DFT results

Q: What does r²SCAN give for Sc2Ga3 [Cmcm, no. 63]?
A: The plasma frequency ωp is 3.99 eV, the rms electron group velocity at EF is 4.99 ×10⁵ m/s, the λ × ρ0 is 16.4 ×10⁻¹⁶ Ω m², the minimum plasma frequency is 2.70 eV, the max. plasma freq. is 5.23 eV and the electrical resistivity times electron mean free path (ρ·λ) for transport along the best axis is 10.3 ×10⁻¹⁶ Ω m².

Task: estimate the r²SCAN result for V6MoFe [Cmmm, no. 65].
Answer: plasma frequency ωp 5.31 eV, rms electron group velocity at EF 3.67 ×10⁵ m/s, λ × ρ0 7.20 ×10⁻¹⁶ Ω m², minimum plasma frequency 4.79 eV, max. plasma freq. 5.91 eV and electrical resistivity times electron mean free path (ρ·λ) for transport along the best axis 6.12 ×10⁻¹⁶ Ω m²

Task: estimate the r²SCAN result for La3Mg7Al4 [C2/m, no. 12].
Answer: plasma frequency ωp 2.37 eV, rms electron group velocity at EF 3.87 ×10⁵ m/s, λ × ρ0 36.3 ×10⁻¹⁶ Ω m², minimum plasma frequency 2.01 eV, max. plasma freq. 2.65 eV and electrical resistivity times electron mean free path (ρ·λ) for transport along the best axis 30.8 ×10⁻¹⁶ Ω m²

Task: estimate the r²SCAN result for Zr2InAl2 [P4/mbm, no. 127].
Answer: plasma frequency ωp 2.86 eV, rms electron group velocity at EF 4.00 ×10⁵ m/s, λ × ρ0 24.7 ×10⁻¹⁶ Ω m², minimum plasma frequency 2.66 eV, max. plasma freq. 3.22 eV and electrical resistivity times electron mean free path (ρ·λ) for transport along the best axis 18.6 ×10⁻¹⁶ Ω m²